Simulation summary

With PBEsol, we obtain for Ga$_5$AlP$_3$Sb$_3$ [R3] (at the lattice parameters of Ga$_5$AlAs$_3$Sb$_3$) an average nearest-neighbour interatomic distance of 2.482 angstrom and a ⟨d$_{NN}$⟩ (P site, 4-fold coordination) of 2.482 angstrom.

Calculations on ordered La$_5$Ge$_{1.5}$Si$_{1.5}$ [P-62m] (at the lattice parameters of Y$_{10}$Ge$_3$Si$_3$) with PBE yield an average nearest-neighbour interatomic distance of 2.945 angstrom and a La-site bond distance averaged over the first neighbor shell of 3.249 angstrom.